DFT results

* ordered Mg<sub>0.5</sub>Zn<sub>0.5</sub>S<sub>0.5</sub>Se<sub>0.5</sub>(11-20) surface (P3m1), 6.1 Å film: SCAN theoretical minimum direct band gap 3.134 eV
* A15 Nb<sub>3</sub>Ga: r2SCAN average DOS within approximately ±0.4 eV of the Fermi level 1.147 states/eV per atom
* VW<sub>2</sub>Ge<sub>2</sub>Si<sub>4</sub>(010) surface (Fmmm), 15.9 Å film: PBE E<sub>vac</sub> − E<sub>F</sub> 4.34 eV
* ilmenite-type LiNbO3 (R-3), (0001) surface, 14.2 Å film: HSE06@PBE theoretical minimum direct band gap 5.937 eV [measured: bulk LiNbO3 (R3c): smallest direct gap = 4.0 eV (single crystal, 298 K, direct transition)]